Rh3Zn [I4/mmm, #139], In_Zn, on 1 of 8 sublattice sites | PBEsol+DMFT | largest local d moment surviving at long times in the paramagnet: 0.101 Bohr magnetons | maximum instantaneous local moment of a d shell: 1.246 Bohr magnetons
WPdAu3 [Cm, #8] | PBEsol+DMFT | largest local d moment surviving at long times in the paramagnet: 0.026 Bohr magnetons | maximum instantaneous local moment of a d shell: 0.752 Bohr magnetons | effective mass enhancement: 1.006
MnCo5Ge3 [P63/mcm, #193], Zn_Co (11-fold site), on 1 of 20 sublattice sites | PBEsol+DMFT (remark: not the ground state) | largest local d moment surviving at long times in the paramagnet: 3.128 Bohr magnetons | maximum instantaneous local moment of a d shell: 3.366 Bohr magnetons
CrBr2 [P42/mnm], (001) surface, 9.4 Å film | PBEsol+DMFT | largest local d moment surviving at long times in the paramagnet: 4.041 Bohr magnetons | maximum instantaneous local moment of a d shell: 4.102 Bohr magnetons